r2SCAN+rVV10 with HSE06 band edges predicts that the face-centered cubic Th(111)/zircon-type HfSiO₄(110) interface (remark: this method failed a lab check: a barrier's change between two metals on one substrate) has an electron barrier of 1.91 eV and a hole barrier of 5.38 eV.

r2SCAN+rVV10 with dielectric-dependent hybrid r2SCAN band edges gives the tetragonal ZnSiAs₂(100)/cubic CuBr(100) heterojunction, coincidence cell 2 (remark: this method missed its lab check) a valence offset (film less substrate) of 0.33 eV and a conduction offset (film less substrate) of -0.58 eV.

r2SCAN+rVV10 predicts that R-3m Ti5Al2C3(0001) on Pbcn CaNb2O6(010) has a shortest distance across of 1.97 Å and an interface dipole of 0.67 eV.

r2SCAN with HSE06 band edges gives NiSi2 on ZnS(110) (remark: this method failed a lab check: a barrier's change between two contacts on one III–V crystal; this method failed a lab check: a barrier's change between two nitrides or other such compounds on Si or Ge) an electron barrier of 1.70 eV and a hole barrier of 1.66 eV.

r2SCAN+rVV10 with HSE06 band edges predicts that the hexagonal LaGa₂(101̄2)/tetragonal AgAlSe₂(101) interface (remark: this method failed a lab check: a barrier's change between two metals on one substrate) has an electron barrier of 0.45 eV and a hole barrier of 1.86 eV.

r2SCAN+rVV10 with HSE06 band edges predicts that the hexagonal close-packed Lu(101̄1)/cubic NbRuSb(110) interface (remark: this method failed a lab check: a barrier's change between two metals on one substrate) has an electron barrier of 0.30 eV and a hole barrier of 0.70 eV.

r2SCAN meta-GGA gives AgGa on amorphous ZrO2 (remark: a learned potential made the glass; this method failed a lab check: effective work function on HfO₂) an effective work function of 3.972 eV.

r2SCAN+rVV10 predicts that the NiSi₂(110)–ML SnSe interface has a unrelaxed work of separation of 0.722 J/m², a spacing of 2.762 Å, a work function of the contact of 4.962 eV and a change of vacuum level on adding the sheet of -0.606 eV.